Simulation summary

When Zr₂CN (space group Pmmm) is calculated with LDA (VWN) (remark: doubtful: it includes the strain energy of another functional's geometry), the E − E(C2/m ordering) is -2.234 meV per atom.

When the Ca-Mg-Tl compound Ca₆MgTl (space group R-3m) (+1.5% biaxial strain parallel to (0001)) is calculated with SevenNet-l3i5 (machine-learned potential), the V/N is 35.4 Å^3/atom.